Compound, Space group, Case, Functional, Remark, Electron work function [eV], experiment
NiPtFe (11-20), P3m1, 4.0 Å thick, PBEsol, -, 4.83, -
alpha-Zr (0001), -, 10.2 Å thick, PBE, -, 4.17, "Zr (P63/mmc): work function 4.13 eV (compact iodide-process wire after prolonged annealing, thermionic emission)"
C54 TiSi₂ (001), Fddd, 6.4 Å thick, PBEsol, -, 3.85, TiSi2 (Fddd): work function 3.95 eV
L11 CuNi (11-20), -, 7.4 Å thick, optB88-vdW, -, 4.38, -
RuY₃ (010), Pnma, 9.1 Å thick, PBEsol, -, 2.73, -
PdNiGeSi, Pmn21, "(010) surface, 5.7 Å film", r2SCAN, -, 4.84, -
TiRuO4, I41md, "(110) surface, 9.3 Å film", PBEsol, -, 6.33, -
ordered Hf₀.₅Ti₀.₅S₂, -, "neutral vacant titanium site in a sheet, 36-atom host supercell", PBE, -, 6.44, -
TiSi (010), Cmmm, 4.2 Å thick, PBE, -, 3.66, -
ordered GaTe₀.₅Se₀.₂₅S₀.₂₅, -, "germanium-on-gallium substitution (next to 1 Ga, 1 S and 2 Te) in a sheet, doped with 12.5% germanium", LDA, -, 3.98, -
WMo, Cmme, "(110) surface, 6.4 Å film", LDA, -, 4.66, -
ThCr2Si2-type Pd₂LaAs₂ (100), -, 6.4 Å thick, r2SCAN+SOC, -, 3.85, -
FePtNi2, Pmmm, "(110) surface, 6.3 Å film", r2SCAN, -, 5.09, -
InSn, P4/mmm, "(110) surface, 7.0 Å film", LDA, -, 4.11, -
TiCrP, P-62m, "(10-10) surface, 16.6 Å film", PBE, doubtful, 4.01, -
AlRu, -, "(110) thin film, ca. 11 Å thick, outermost aluminum exchanged for silicon", PBEsol, -, 4.86, -
HgBa (110), Pm-3m, 14.4 Å thick, PBEsol, -, 2.57, -
Fe₃Si (110), Fm-3m, 3.9 Å thick, BLYP, -, 4.16, -
SiC (11-20), P6₃/mmc, 5.7 Å thick, PBEsol, -, 6.21, "SiC (4H, P63mc): work function 4.5 eV"
PbSi₂C₃ (100), Imm2, 8.2 Å thick, PBE, -, 4.93, -
Pt₂Mo (010), Immm, 5.9 Å thick, PBE, -, 4.76, -
CuSnO2, P4mm, "sheet, 2 layers", PBE+D3(BJ), doubtful, 5.10, -
VCoSi, Pnma, "(100) surface, 5.9 Å film", BLYP, -, 4.43, -
Fe3Ni, -, "(111) film, about 8 Å thick, with Mo for the outermost Fe", PBE, -, 5.18, -
YMg₂ Laves phase (10-10), -, 5.2 Å thick, PBEsol, -, 3.38, -
PtIr (010), Pmmn, 5.8 Å thick, PBE, -, 5.53, -
Fe (001), Fm-3m, 11.9 Å thick, PBEsol, doubtful, 5.02, "Fe (bcc, Im-3m): work function 4.68 eV (single crystal, (001) face)"
NbTiCN (110), P4/mmm, 6.5 Å thick, PBEsol, -, 3.40, -
Sn₂CuPt (010), Pnnm, 14.1 Å thick, PBE, -, 4.28, -
AlGaInSb₃ (100), Imm2, 6.7 Å thick, PBEsol+D3, doubtful, 4.56, -
Hf2TaC3, Immm, "(010) surface, 9.1 Å film", rev-vdW-DF2, -, 3.85, -
rock-salt LuS (110), Fm-3m, 9.4 Å thick, WC, -, 2.73, -